DFT results

Crystal & Space group & Functional & Remark & Energy of mixing ΔE_mix (reference states: WO3 and WS3, both in space group Pm-3m) [meV atom⁻¹] \\
\hline
WSO2 & P4/mmm & RPA@r2SCAN & doubtful: the cell and its end members may not have kept one structure & 16.27 \\
WS2O & P4/mmm & vdW-DF-C09 & doubtful: the cell and its end members may not have kept one structure & -17.45 \\